Formula	Case	Functional	Remark	Energy of the heaped or upright form less the flat-lying form [eV]
cluster of 3 Ir atoms on α-cristobalite SiO$_{2}$(101) terminated by 2.4 OSi(CH3)3 and 2.4 OH groups per square nanometer	no reaction with the surface	rev-vdW-DF2	the same calculation in r2SCAN+rVV10 missed its lab check; may include a change of the surface itself; an atom lies within the surface; rests on an intact structure that is metastable against reacting with the surface; the flat form isn't level	0.27